First-principles data

B2GP-PLYP-D3(BJ)//ωB97X-D3(BJ) predicts that the gas-phase dissociative ionization e⁻ + AlH2(tBu) → AlH(tBu) + H⁺ + 2 e⁻ (remark: not checked against measurements) has a thermochemical threshold Eth(0 K) of 17.05 eV.
ωB97M-V//ωB97X-D3(BJ) predicts that gaseous AuF3 (name: gold trifluoride) has a spin degeneracy of the electronic ground state of 1.
PBE0-D3(BJ)//ωB97X-D3(BJ) gives gaseous Ti(NMe2)(OH)2 (name: (dimethylamido)dihydroxotitanium) (remark: not checked against measurements) a vertical ionisation energy (VIE) of 6.72 eV and an adiabatic ionization energy (AIE) of 6.53 eV.
LAK on r2SCAN geometries gives an O atom (bonded to 3 In at 2.07 to 2.11 Å) in amorphous In-Zn mixed oxide with a molar In-to-Zn ratio of 5:1 (defect-free, quenched sample 1) (remark: such values missed their lab check; a learned potential made the glass) a ¹⁷O quadrupole coupling constant (C_Q) of 7.53 MHz.
r2SCAN+rVV10//rev-vdW-DF2 predicts that the reaction CH3OH* → CH3* + OH* on Ru(0001) precovered with 1.9 (EtCp) per nm² (1.59 nm² cell) (remark: the same calculation in rev-vdW-DF2 missed its lab check on clean surfaces' barriers; a structure isn't fully relaxed) has an Ea from the adsorbed reactant of 1.29 eV, a reverse reaction barrier with respect to separately adsorbed products of 2.34 eV and an ETS relative to the gas-phase reactant of 0.67 eV.
optB88-vdW//r2SCAN+rVV10 gives the reaction OH* + EtOH → OEt* + H2O (EtOH = ethanol) on amorphous TiO2 with 4.1 OH per 100 Å² of surface (1.46 nm² cell) (remark: not checked against measurements; one patch of a glass that a learned potential made) a reaction energy before product desorption, relative to the separated reactants of -0.73 eV, a net reaction energy with reactants and products at infinite separation of -0.02 eV and a desorption energy of the gaseous by-product of 0.70 eV.
PBE0-D3(BJ)/SMD//B3LYP-D4 predicts that Si-N hydrolysis of Si(OSiH3)(NH2)2-NHSiH3 (SiON cluster model) by H2O(l) (3 further explicit waters, in pure water, associative path) (remark: this method missed its lab check) has a ΔGRC relative to isolated reactants (T = 25 °C) of 7.7 kJ/mol, a free energy of the Si–O bond-forming transition state TS1 relative to the isolated reactants at 25 °C of 74.7 kJ/mol, a Gibbs free energy of the first intermediate (adduct) relative to the separated reactants at 25 °C of -12.4 kJ/mol, a Gibbs free energy of the second intermediate (adduct) relative to the separated reactants at 25 °C of 31.9 kJ/mol, a ΔG(INT3, adduct) vs. separated reactants at 25 °C of 8.3 kJ/mol and a ΔG‡ of TS4 (Si–N bond scission) measured from the separated reactants at 25 °C of 16.1 kJ/mol.
optB88-vdW//rev-vdW-DF2 predicts that the reaction AlCpI2* → AlCpI* + I* on Al/Sc-terminated Al3Sc(111) (remark: the same calculation in rev-vdW-DF2 missed its lab check) has an Ea from the adsorbed reactant of 0.09 eV and an ETS relative to the gas-phase reactant of -2.44 eV.
optB88-vdW on rev-vdW-DF2 geometries gives an ordered monolayer of the alcohol C4H10O (R-OH → RO* + H*, R = butyl, H* on a surface anion) on clean (001) surface of monoclinic HfO2 (2.53 molecules per nm², 2 per cell) (remark: not checked against measurements) a grafting energy per molecule from the vapour onto the ungrafted surface (favourable when negative) of -2.61 eV.
B3LYP-D4/C-PCM gives aqueous SiF2-O in the ring SiF2O(SiH2O)3 (before any attack on the bond shown by the dash) a Si(central)–O(leaving) bond length of 1.593 Å.
r2SCAN meta-GGA predicts that La vacancy in LaSi2 in I41/amd has an Ω_rel (supercell size: 216 sites) of -7.2 Å3 and a separation between the vacancy center and the closest silicon atom of 3.09 Å.
ωB97M-V/SMD//B3LYP-D4 gives the aqueous cleavage of the Si-As bond of Si(OH)3-AsH2 (a cluster model of arsenic-doped silicon) by HF (3 further explicit waters, etchant at 1 mol/L, associative path) (remark: this method missed its lab check) a Gibbs energy of activation at 25 °C taken as the largest increase from the reactants or any preceding minimum of 58.5 kJ/mol, a decadic logarithm of the Eyring–Polanyi rate per bond in s⁻¹ at 25 °C with etchant at 1 mol dm⁻³ of 2.5 and a log10 of the bimolecular Eyring rate constant per bond (L mol⁻¹ s⁻¹, 25 °C, dilute limit) of 2.5.
HSE06 ΔSCF predicts that a Si atom (bonded to 4 C at 1.85 to 1.89 Å; 1.9 Å from the defect's centre; 1.4 Å into the 4H-SiC from the interface at the C face (000-1) of 4H-SiC) at a C dangling bond (backed by three Si) (charge 0; spin moment 1 μB; 0.9 Å into the 4H-SiC from the interface at the C face (000-1) of 4H-SiC) in a stack of model 4 of SiO2 on polar 4H-SiC surfaces (remark: atoms' shifts narrowly missed their lab check; one small model of the interface; the mean of any spin-split line; the frozen core made Si's shifts 12% too large in test molecules) has a Si 2p binding energy minus its average over interior sites of the 4H-SiC without the defect of 0.17 eV.
r2SCAN+rVV10//rev-vdW-DF2 predicts that Pt(CH2CHCH2)* dissociation into Pt* and CH2CHCH2* on Si-terminated PtSi(011) (b < a < c setting) (remark: this method puts whole depositions too far uphill) has a reaction energy at infinite separation of the adsorbed species of 0.31 eV.
harmonic transition-state theory on rev-vdW-DF2 gives the splitting of adsorbed SiCl2 into adsorbed SiCl and one chlorine adatom on Si-terminated CoSi2(111) with silicon predeposited at an areal density of 16.1 atoms/nm² (1.12 nm² cell) (remark: this method missed its lab check on clean surfaces' barriers) a log10(kf/s⁻¹) at 200 °C of 7.1, a log10(kf/s⁻¹) at 300 °C of 8.1, a log10(kf/s⁻¹) at 400 °C of 8.8, a log10(k_rev/s⁻¹) at 300 °C, per site at unit coverages of 6.2 and a reactive sticking coefficient at 300 °C (log10) of 0.0.
transition-state theory on HSE06-D3(BJ)//r2SCAN+rVV10 with a ωB97M-V cluster correction predicts that the etch step (*C)3SiF + HF(g) → (*C)2SiF2 + *CH (HF breaking the Si-C back bond) on 4H-SiC(0001), with one F on each top Si atom (0.98 nm² cell) (remark: r2SCAN+rVV10 missed its lab check on barriers; on the hexagonally stacked one of this polytype's two terraces) has a log10(r/s⁻¹) for barrier crossing per vacant site from the gas at 1 Torr and 25 °C of -42.1, a log10(r/s⁻¹) for barrier crossing per vacant site from the gas at 1 Torr and 250 °C of -23.1 and a log10(r/s⁻¹) for barrier crossing per vacant site from the gas at 1 Torr and 600 °C of -12.9.
r2SCAN meta-GGA gives Ir in an interstitial position (Ir_i) in beta-Si3N4 (charge -1, atom: Si with 4 N at 1.76 to 1.86 Å and 1 Ir at 2.29 Å, 2.3 Å from the defect) a ground-state q_Bader(Si) of 3.01 e and a defect-induced change in the Bader charge on silicon of -0.07 e.
r2SCAN+rVV10 gives perovskite-phase SrTiO3 with Ba occupying 4 of the Sr sites in 8 formula units (one quasi-random cell, (001) film clamped to the lattice of SrRuO3, space group P42mc) (remark: not checked against measurements; for one orientation of the dopants) a calculated energy gap of 2.27 eV.
HSE06 on r2SCAN geometries gives crystalline InGaZnO4 (R3m) at a substitutional Al doping level of 3.1×10²¹/cm³ (Zn-site fraction 25%) (crystal with Ga and Zn in separate layers, periodic array of neutral dopants, at the undoped r2SCAN lattice, no spin-orbit coupling) (remark: not checked against measurements) a rigid-band Fermi level above the CBM of the pristine host at the same electron density of 2.006 eV and a DOS(EF) of the pristine host under equivalent rigid-band electron doping of 3.2e+21 per eV per cm³.
r2SCAN (VASP) predicts that substitutional P on the Al site at the (111) intrinsic stacking fault in Al in Fm-3m, cubic has a net atomic charge of P from Bader analysis, site nearest the fault plane of -1.8 e, a minimum P–Al separation for the site nearest the fault plane of 2.699 Å, an off-center displacement of P at the site closest to the fault plane of 0.17 Å, a Q_Bader(P), far from the fault of -1.7 e, a d_min(P–Al) far from the fault of 2.798 Å and a P off-site displacement (far from the fault plane) of 0.02 Å.
RPBE//r2SCAN+rVV10 predicts that bis(dimethylamino)dimethylsilane adsorbed on clean TiN(100) (1.16 nm² cell) (remark: not checked against measurements) has an adsorption energy for molecular (undissociated) adsorption, negative if favourable of 0.90 eV.
transition-state theory on r2SCAN+rVV10 predicts that tricarbonyl(cycloheptatriene)molybdenum adsorbed on a full inhibitor layer of acetic acid (bound by AcOH + OH* → C2H3O2* + H2O; 5.4 per nm²), less one molecule per cell, on amorphous Al2O3 with 7.2 OH per 100 Å² of surface (1.11 nm² cell) (remark: not checked against measurements; one patch of a glass that a learned potential made; the reference layer relaxed to a lower form; the slab has a lower form; with estimated vibrations) has an Arrhenius E_des for intact molecular desorption at 250 °C of 0.76 eV, a log10 of the pre-exponential factor for molecular desorption in s⁻¹ at 250 °C of 17.9, a log10(k_des/s⁻¹) for molecular desorption at 150 °C of 8.9, a log10(k_des/s⁻¹) for molecular desorption at 250 °C of 10.6 and a log10(k_des/s⁻¹) for molecular desorption at 350 °C of 11.8.
DD-PBE0 on HSE06 geometries predicts that Fe in an interstitial position (Fe_i) in zinc-blende SiGe (an ordered alloy, charge 0, spin 1, about Td symmetry, nucleus: Si with 4 Ge at 2.40 Å, 8.2 Å from the atom with the most spin, mean of 24 alike) (remark: the isotropic part lacks core polarization) has an A_iso(²⁹Si) of 0.88 MHz and a b(²⁹Si) (A∥ = a + 2b) of -0.07 MHz.
LAK on r2SCAN geometries gives an O atom (neighbours In at 2.06 Å (which has 6 O), In at 2.07 Å (4 O), In at 2.25 Å (6 O); 2.73 Å from the defect) at an O vacancy (charge +1; the missing O was bonded to 1 In and 3 Zn; nearest metals In at 1.9 Å, Zn at 2.2 Å, Zn at 2.5 Å, Zn at 2.5 Å and In at 3.3 Å) in amorphous In-Zn mixed oxide with a molar In-to-Zn ratio of 1:3 (remark: not checked against measurements; a learned potential made the glass; it may ionize in a larger cell; this form is never the stable one in HSE06) an oxygen-17 isotropic hyperfine coupling (HFC) of -69.6 MHz, a principal value of A(¹⁷O) with the smallest magnitude of -60.9 MHz, a principal ¹⁷O HFCC (middle in magnitude) of -61.3 MHz and a ¹⁷O hyperfine principal value (largest in magnitude) of -86.5 MHz.
HSE06 hybrid DFT predicts that N vacancy close to the Si(001)/Si3N4 interface (0.3 Å into the amorphous Si3N4 from interface 1, at a site bonded to 3 Si) (remark: one site in one model; a nearby site is lower; a lower state of another sort isn't counted; the carrier is trapped on other atoms nearby; the defect moves or rebonds away from this site; not converged with the cell's size; this method missed its lab check) has an effective U for charge state 0 of 0.45 eV.
r2SCAN+rVV10 predicts that CH4 adsorbed on amorphous SiO2 with 2.1 OSiMe3 and 2.1 OH per nm² (coverage 0.69 per nm², intact) (remark: one small patch, and a learned potential made the glass; the surface is metastable, as it has a lower form) has a smallest interatomic distance between non-bonded adsorbate H and surface Si atoms of 3.13 Å and a largest change in C–H bond distance upon adsorption of 0.002 Å.
LC-ωPBE-D3(BJ)/SMD//B3LYP-D4 with no outer waters and a literature proton hydration energy predicts that the aqueous equilibrium [Ga(C2H4NO2)(H2O)4]²⁺ ⇌ [Ga(C2H4NO2)(OH)(H2O)3]⁺ + H⁺ (ligand, in any protonation state: glycinate) (remark: the same calculation in ωB97M-V/SMD missed its lab check; the method's mean absolute error on like measurements is 4.1 log units) has a −log₁₀ Ka (T = 25 °C) of -0.2.
LAK on r2SCAN geometries predicts that an In atom (bonded to 6 O at 2.17 to 2.28 Å) in amorphous In-Ga-Zn oxide (In:Ga:Zn = 10:1:1) (defect-free, quenched sample 2) (remark: such values missed their lab check, which had only other elements; a learned potential made the glass) has an indium-115 quadrupolar coupling C_Q of -138 MHz.
unimolecular rate theory on ωB97M(2)//PBE0-D3(BJ) gives gaseous SiBr3CH3 (10 Pa in 100 Pa of N2) (remark: the same calculation in ωB97M-V missed its lab check on main-group rates) a base-10 logarithm of the total one-step unimolecular dissociation rate in s⁻¹ at 100 °C of -32.8, a base-10 logarithm of the total one-step unimolecular dissociation rate in s⁻¹ at 200 °C of -22.8, a base-10 logarithm of the total one-step unimolecular dissociation rate in s⁻¹ at 300 °C of -16.1, a base-10 logarithm of the total one-step unimolecular dissociation rate in s⁻¹ at 400 °C of -11.2 and a T_dec (total one-step unimolecular decomposition rate = 0.01 s⁻¹) of 730 °C.
scalar-relativistic CCSD(T) predicts that an isolated Al⁰–Zr⁰ atom pair (lowest electronic state found, spin-unrestricted) (remark: unlike r2SCAN's) has a net number of unpaired electrons at 1.1 Å of 1.
vdW-DF2 predicts that EtSH adsorbed on bare cubic TaN(100), distorted (coverage 0.65 per nm², intact) (remark: the thin slab distorts; the surface is metastable, as it has a lower form) has a shortest bond length between an S atom of the adsorbate and an Ta atom of the surface of 2.73 Å.
DFT (PBEsol) predicts that a stack of orthorhombic Hf0.5Zr0.5O2 between TiN(111) electrodes with 5.6 more O per nm² (interface 2) (remark: one small model of the interface; the same calculation in HSE06 failed its lab check) has an oxide conduction band minimum relative to the Fermi level of 0.64 eV.